[DFT-r2SCAN] ordered Hf0.5Zr0.5O2 (space group Pc), Al_Zr center, polar orthorhombic phase, Hf and Zr in alternate (001) planes, charge -1, atom: Al with 6 O at 1.90 to 2.11 Å, part of the defect: ground-state Bader charge of Al = 2.52 e